RPBE run on ordered CdTe0.25S0.75 (space group #215) finished: calculated Eg = 0.8 eV
PBEsol+D3(BJ) run on K4ZnP2 (space group #166) finished: heat of formation = -0.4 eV per atom
r2SCAN run on chalcopyrite GaP0.5As0.5(110) slab (space group #122), 5.9-Å-thick slab (remark: doubtful: it includes the strain energy of another functional's geometry) finished: surface formation energy = 0.9 J/m^2
r2SCAN run on Sc2YAl2N5 (space group #166) finished: calculated maximum bandgap in the neighbourhood of the Fermi energy = 0.832 eV, calculated E_gap (HOMO-LUMO) = 0.832 eV
r2SCAN run on rock-salt ScN (space group Fm-3m), (001) surface, 6.8 Å film finished: surface formation energy = 1.4 J/m^2
PBEsol run on D022 TiAl3 (space group #139) finished: unit cell dimension a = 3.815 Å, lattice parameter c = 8.559 Å, volumetric mass density = 3.433 g/cm³, avg. NN distance rNN = 2.698 Å, average distance between Ti and its 12 nearest neighbours = 2.810 Å; vs experimental value: a = 3.85, c = 8.59 Å (D0_22), density = 3.35 g/cm³
PBEsol run on HfTa2MoW2C6 (space group #6) finished: volume per atom = 11 Å³ per atom
optB88-vdW run on Mo4Re (space group C2/m), (100) surface, 12.7 Å film (remark: doubtful: it includes the strain energy of another functional's geometry) finished: surface formation energy = 3.2 J/m^2